Simulation summary

Q: What does HSE06 on r2SCAN geometries give for an In atom (bonded to 5 O at 2.04 to 2.27 Å) in reduced-density amorphous InGaZnO4 (ρ = 4.75 g cm⁻³) (defect-free quenched configuration #4) (remark: such values missed their lab check, which had only other elements; a learned potential made the glass)?
A: The quadrupole coupling C_Q of ¹¹⁵In is 256 MHz.

Q: What does LAK on r2SCAN geometries give for an In atom (bonded to 4 O; to 5 O without the defect; 2.49 Å from the defect) at an O vacancy holding one H (charge +1; as H on metal; the missing O was bonded to 1 In, 1 Ga and 1 Zn; nearest metals Ga at 1.8 Å, Zn at 2.0 Å, In at 2.5 Å, Zn at 3.3 Å and In at 3.8 Å) in amorphous In-Ga-Zn oxide (In:Ga:Zn = 5:1:6) (remark: such values missed their lab check, which had only other elements; a learned potential made the glass; the sign means little, as η is near 1)?
A: The quadrupole coupling C_Q of ¹¹⁵In is -251 MHz.

Q: What does r2SCAN meta-GGA give for an In atom (bonded to 6 O at 2.12 to 2.40 Å) in amorphous In-Ga-Zn oxide (In:Ga:Zn = 3:1:2) (defect-free, quenched sample 7) (remark: such values missed their lab check, which had only other elements; a learned potential made the glass)?
A: The quadrupole coupling C_Q of ¹¹⁵In is 303 MHz and the field-gradient asymmetry η is 0.42.

Task: estimate the HSE06 on r2SCAN geometries result for an In atom (bonded to 5 O at 2.06 to 2.38 Å) in non-crystalline In–Ga–Zn oxide with [In]:[Ga]:[Zn] = 4:2:3 (defect-free quenched configuration #4) (remark: such values missed their lab check, which had only other elements; a learned potential made the glass).
Answer: quadrupole coupling C_Q of ¹¹⁵In 105 MHz

Q: What does r2SCAN with semicore states give for an In atom (bonded to 5 O at 2.03 to 2.35 Å) in amorphous InZnO_x (In/Zn = 1/3) (defect-free quenched configuration #4) (remark: such values missed their lab check, which had only other elements; a learned potential made the glass)?
A: The quadrupole coupling C_Q of ¹¹⁵In is 289 MHz.

Task: estimate the LAK on r2SCAN geometries result for an In atom (neighbours O at 2.12, 2.16, 2.17, 2.20 and 2.33 Å; H at 1.90 Å; nearest metal In at 3.21 Å; 1.9 Å from the defect) at an O vacancy holding two H (charge 0; as two H on metals; the missing O was bonded to 4 In; nearest metals In at 2.0 Å, In at 2.2 Å, In at 2.3 Å, In at 2.6 Å and In at 3.7 Å) in In2O3 with an amorphous structure (remark: such values missed their lab check, which had only other elements; a learned potential made the glass).
Answer: quadrupole coupling C_Q of ¹¹⁵In 137 MHz and field-gradient asymmetry η 0.03

Q: What does r2SCAN with semicore states give for an In atom (bonded to 5 O at 2.05 to 2.26 Å) in non-crystalline In–Ga–Zn oxide with [In]:[Ga]:[Zn] = 1:1:2 (defect-free quenched configuration #2) (remark: such values missed their lab check, which had only other elements; a learned potential made the glass)?
A: The quadrupole coupling C_Q of ¹¹⁵In is 121 MHz.

Task: estimate the HSE06 on r2SCAN geometries result for an In atom (bonded to 5 O; to 6 O without the defect; 3.67 Å from the defect) at interstitial H (charge -1; as H on metal; nearest metals Zn at 1.6 Å, In at 1.8 Å, In at 3.2 Å, In at 3.4 Å and Ga at 3.5 Å) in non-crystalline In–Ga–Zn oxide with [In]:[Ga]:[Zn] = 2:1:1 (remark: such values missed their lab check, which had only other elements; a learned potential made the glass; usually not the lowest form at this charge; includes a lasting rearrangement of the glass).
Answer: quadrupole coupling C_Q of ¹¹⁵In 373 MHz

Q: What does r2SCAN meta-GGA give for an In atom (bonded to 6 O; 3.82 Å from the defect) at an O vacancy holding one H (charge +1; as H on metal; the missing O was bonded to 3 In and 1 Zn; nearest metals In at 1.9 Å, In at 2.5 Å, In at 2.5 Å, Zn at 2.6 Å and In at 3.3 Å) in non-crystalline In–Ga–Zn oxide with [In]:[Ga]:[Zn] = 5:1:3 (remark: such values missed their lab check, which had only other elements; a learned potential made the glass; includes a lasting rearrangement of the glass)?
A: The quadrupole coupling C_Q of ¹¹⁵In is 105 MHz and the field-gradient asymmetry η is 0.51.

Task: estimate the HSE06 on r2SCAN geometries result for an In atom (bonded to 6 O at 2.04 to 2.50 Å) in non-crystalline In–Ga–Zn oxide with [In]:[Ga]:[Zn] = 2:2:1 (defect-free quenched configuration #8) (remark: such values missed their lab check, which had only other elements; a learned potential made the glass).
Answer: quadrupole coupling C_Q of ¹¹⁵In -310 MHz

Task: estimate the HSE06 on r2SCAN geometries result for an In atom (bonded to 6 O at 2.08 to 2.34 Å) in non-crystalline In–Ga–Zn oxide with [In]:[Ga]:[Zn] = 10:1:1 (defect-free quenched configuration #3) (remark: such values missed their lab check, which had only other elements; a learned potential made the glass).
Answer: quadrupole coupling C_Q of ¹¹⁵In 312 MHz

Task: estimate the r2SCAN meta-GGA result for an In atom (bonded to 5 O; 2.98 Å from the defect) at interstitial H (charge -1; as a hydroxyl; nearest metals Zn at 2.5 Å, Zn at 2.5 Å, Zn at 2.6 Å, Zn at 2.6 Å and In at 2.7 Å) in amorphous In-Zn oxide (In:Zn = 1:2) (remark: such values missed their lab check, which had only other elements; a learned potential made the glass; it may ionize in a larger cell; metals trap two of the electrons, and in HSE06 such forms are almost never as stable as charge +1; the sign means little, as η is near 1).
Answer: quadrupole coupling C_Q of ¹¹⁵In -190 MHz and field-gradient asymmetry η 1